Relaxed structures from a DFT study of these cases:
- an O vacancy with added H near the interface of amorphous HfO2 on amorphous SiO2
- an O vacancy near the interface of amorphous HfO2 on amorphous SiO2

They can include metastable forms and reference structures, such as a clean host or a free molecule. Learned potentials proposed many of the starting structures, and made any amorphous part.

A periodic cell (Hf40O150Si35), relaxed in r2SCAN:
225
Lattice="11 0 0 0 11 0 0 0 24.3671" pbc="T T T"
O 7.257 3.846 0.139
Hf 8.025 7.469 0.149
Si 8.153 2.478 0.224
Hf 3.342 10.787 0.231
O 1.481 3.111 0.439
O 0.944 8.715 0.583
O 7.139 1.365 0.927
Hf 4.34 7.613 0.929
O 9.49 2.867 1.106
O 6.217 8.127 1.161
Hf 10.821 10.338 1.238
O 1.604 0.386 1.255
Hf 0.087 4.44 1.287
O 9.11 8.919 1.258
Hf 7.329 10.217 1.425
O 3.989 0.957 1.87
O 8.512 6.412 1.884
O 3.464 9.324 1.916
O 9.164 0.287 1.971
Hf 2.275 2.172 2.186
O 0.486 6.182 2.264
O 4.2 3.379 2.537
O 3.4 6.751 2.486
Hf 5.708 1.992 2.727
O 1.604 4.025 2.844
O 5.886 10.836 2.906
O 7.443 3.051 2.993
O 0.121 9.175 2.959
O 0.318 1.798 3.102
Hf 9.265 1.964 3.142
O 9.829 4.236 3.197
Hf 1.595 7.746 3.189
Hf 9.292 8.111 3.197
O 7.589 9.121 3.161
Hf 7.864 5.066 3.287
Hf 3.762 10.523 3.521
Hf 3.919 5.103 3.64
O 5.92 5.484 3.649
O 2.574 1.114 4.011
O 8.167 0.6 4.325
Hf 0.334 5.137 4.304
O 10.877 7.204 4.444
O 8.306 6.671 4.491
O 2.727 8.872 4.477
O 5.319 1.733 4.623
O 2.145 6.077 4.618
Hf 6.761 9.987 4.798
Hf 1.019 1.862 5.118
O 9.927 2.275 5.22
O 4.763 10.16 5.188
O 3.819 3.894 5.297
O 9.076 9.099 5.259
O 6.116 8.11 5.42
O 7.606 4.41 5.479
O 1.248 3.833 5.571
O 4.418 6.284 5.579
O 0.225 0.085 5.741
Hf 6.48 6.172 5.788
O 10.148 5.316 6.028
Hf 9.127 0.314 6.08
Hf 4.089 8.376 6.094
Hf 9.701 7.368 6.169
Hf 4.394 2.21 6.33
Hf 2.712 5.17 6.546
Hf 9.077 3.618 6.59
O 2.384 1.629 6.671
O 7.234 10.644 6.668
O 7.994 6.793 7.122
O 0.385 8.011 7.129
O 8.32 1.828 7.161
Hf 0.751 10.023 7.33
O 3.126 7.012 7.446
O 2.717 9.71 7.351
O 4.83 0.554 7.515
O 5.861 2.884 7.574
O 9.711 10.284 7.787
O 0 3.068 7.929
O 3.372 3.692 7.918
O 5.042 8.732 7.868
O 1.221 5.481 7.993
O 5.799 5.75 8.042
Hf 6.711 0.968 8.201
Hf 1.794 2.228 8.543
O 8.768 4.218 8.511
O 0.793 0.48 8.733
Hf 1.632 7.38 8.766
Hf 3.99 10.315 8.929
Hf 7.77 6.025 8.982
Hf 5.062 3.995 9.221
Hf 10.796 4.617 9.227
O 9.762 6.467 9.292
Hf 4.859 7.352 9.313
O 3.294 1.244 9.499
O 8.383 1.118 9.641
O 0.398 8.934 9.553
O 6.057 10.429 9.573
O 3.147 8.462 9.651
O 6.89 7.586 9.806
Hf 10.001 10.813 9.755
O 3.774 5.761 9.913
O 5.922 2.192 10.029
O 6.815 4.622 10.19
O 1.346 3.512 10.266
O 1.052 6.248 10.48
Hf 7.94 2.917 10.55
O 9.021 9.239 10.656
O 9.816 3.682 10.885
Hf 10.398 7.672 10.896
O 3.944 3.612 10.998
Hf 7.007 9.337 10.987
O 10.755 0.877 11.192
O 5.085 8.303 11.283
O 3.857 10.557 11.259
Hf 4.171 1.641 11.379
Hf 2.567 5.049 11.446
Hf 0.237 2.594 11.906
O 8.983 6.621 11.922
O 7.32 10.888 12.13
Si 4.154 9.282 12.203
O 2.339 1.855 12.326
O 7.816 2.441 12.415
O 0.36 7.915 12.571
O 5.404 1.548 12.895
Si 6.975 1.184 13.02
O 1.016 4.341 12.955
O 3.463 5.887 12.998
O 7.256 8.197 12.972
O 2.925 8.672 13.052
Si 8.401 7.06 13.34
O 5.21 9.732 13.389
Si 1.842 1.415 13.842
O 0.315 1.903 13.792
O 1.985 10.847 14.031
Si 0.066 7.624 14.123
Si 6.153 8.658 14.136
O 7.717 5.884 14.207
O 9.64 4.166 14.259
O 9.462 7.822 14.308
Si 0.238 4.569 14.41
Si 4.308 6.032 14.363
O 5.343 7.3 14.391
Si 2.321 9.341 14.416
O 7.432 0.907 14.544
O 5.065 4.61 14.595
O 0.427 6.15 14.638
O 2.804 2.163 14.883
O 0.98 8.644 14.966
Si 8.414 4.766 15.163
O 7.035 9.37 15.289
O 3.411 9.295 15.611
O 3.467 6.292 15.744
Si 7.637 10.849 15.724
O 7.226 3.812 15.751
O 0.709 3.873 15.787
Si 5.607 3.917 15.965
O 9.176 10.905 16.247
O 4.944 2.466 16.277
Si 3.397 2.004 16.378
O 9.162 5.429 16.435
O 0.293 1.418 16.85
O 3.11 0.517 16.913
O 6.764 0.294 16.999
Si 0.882 2.939 17.09
Si 3.361 9.946 17.094
O 5.084 4.843 17.211
Si 4.221 6.229 17.19
O 2.484 2.921 17.357
O 5.345 7.377 17.408
Si 10.001 0.621 17.454
O 4.744 9.849 17.854
Si 8.937 5.684 18.01
O 2.345 9.093 18.02
O 7.645 6.57 18.205
Si 6.183 10.408 18.196
O 9.162 1.758 18.283
O 0.137 3.484 18.425
O 3.128 6.512 18.351
O 7.062 9.077 18.496
O 10.206 6.454 18.624
Si 6.473 7.565 18.558
O 10.354 10.488 18.563
O 8.667 4.287 18.77
Si 9.693 3.085 19.064
Si 2.598 7.879 19.081
O 6.073 0.336 19.486
O 1.226 7.552 19.802
O 5.933 7.193 20.04
Si 10.693 7.154 19.989
Si 9.922 10.138 20.092
O 3.633 8.371 20.241
O 9.877 8.532 20.285
O 8.475 10.746 20.474
Si 7.095 0.55 20.696
O 9.764 2.894 20.683
O 7.315 2.131 20.827
Si 4.768 7.585 21.095
O 0.008 10.834 21.077
O 10.543 6.104 21.224
Si 8.461 2.902 21.655
O 4.069 6.264 21.716
O 6.355 0.039 22.022
O 7.915 4.378 22.009
O 5.441 8.561 22.221
Si 0.507 0.278 22.539
O 1.085 1.808 22.49
O 2.749 4.051 22.695
O 5.335 4.217 22.746
O 1.147 7.418 22.687
Si 10.792 6.468 22.795
Si 3.989 5.123 22.882
O 1.78 10.22 22.916
Si 6.141 9.801 22.999
O 8.659 2.124 23.079
Si 6.817 4.692 23.169
O 9.555 7.321 23.319
Si 2.179 2.671 23.351
O 6.835 6.238 23.527
Si 1.695 8.643 23.541
O 3.324 1.605 23.741
O 7.536 9.413 23.742
O 10.478 10.978 23.722
O 10.983 5.236 23.842
O 3.29 8.627 23.849
O 3.969 5.908 24.294
O 5.316 10.363 24.294
